Computed values

With r2SCAN+D3(BJ), we obtain for a neutral vacancy on the Al sublattice (V_Al) in tetragonal Sc2GaAlN4 [#82] (simulation box of 32 atoms) a net spin magnetic moment per cell of 1 μB and a largest local magnetic moment (spin contribution) of 0.196 μB.
Calculations on a P-on-O substitution (P_O) (site 3 of 4) in orthorhombic ordered Mg0.25Zn0.75O [#26] (1/16 substitution) with r2SCAN (remark: doubtful) yield a net spin magnetic moment per cell of 1 μB.
Calculations on a Ta-on-Hf substitution (Ta_Hf) in rhombohedral Ba4HfO6 [#167] (1/4 substitution) with r2SCAN+rVV10 yield a net spin magnetic moment per cell of 0.977 μB and a largest local magnetic moment (spin contribution) of 0.083 μB.
With r2SCAN+D3(BJ)-ATM, we obtain for a C-on-O substitution (C_O) (next to 2 Zr) in Ruddlesden-Popper Ba2ZrO4 [#139] (1/20 substitution) a net spin magnetic moment per cell of 2 μB.
With r2SCAN-L, we obtain for a Cl-on-O substitution (Cl_O) (site 1 of 2) in monoclinic Na5NpO6 [#12] (1/18 substitution) a net spin magnetic moment per cell of 0.999 μB and a largest local magnetic moment (spin contribution) of 1.061 μB.
With HSE06, we obtain for a vanadium-on-Mn substitution in tetragonal MnPd5S [#123] (1/4 substitution) a net spin magnetic moment per cell of 17.18 μB and a largest local magnetic moment (spin contribution) of 4.434 μB.
Calculations on a neutral Pb-on-Se antisite (site 2 of 2) in Pb4SSe3 [Imm2] (32-atom cell) with PBEsol (remark: doubtful) yield a net spin magnetic moment per cell of 0.254 μB and a largest local magnetic moment (spin contribution) of 0.045 μB.
Calculations on a neutral Mo vacancy in CsFeMo2O8 [P-3] (36-atom cell) with r2SCAN (remark: not the ground state) yield a net spin magnetic moment per cell of 15 μB and a largest local magnetic moment (spin contribution) of 4.032 μB.
Calculations on a Si-on-Bi substitution (Si_Bi) in orthorhombic LaBiAl2O6 [#44] (1/4 substitution) with r2SCAN yield a net spin magnetic moment per cell of 1 μB.
Calculations on a neutral Mn-on-Se antisite (Mn_Se) in trigonal MnNiSe2O8 [#164] (simulation box of 36 atoms) with r2SCAN+rVV10 (remark: not the ground state) yield a net spin magnetic moment per cell of 22 μB and a largest local magnetic moment (spin contribution) of 4.392 μB.
With r2SCAN, we obtain for a neutral vacancy on the F sublattice (V_F) in trigonal lithium hexafluorohafnate [#162] (simulation box of 27 atoms) a net spin magnetic moment per cell of 1 μB and a largest local magnetic moment (spin contribution) of 0.110 μB.
With r2SCAN, we obtain for a Pb-on-Sb substitution (Pb_Sb) in orthorhombic rubidium pentafluoroantimonate(III) [#63] (1/4 substitution) a net spin magnetic moment per cell of 1 μB and a largest local magnetic moment (spin contribution) of 0.161 μB.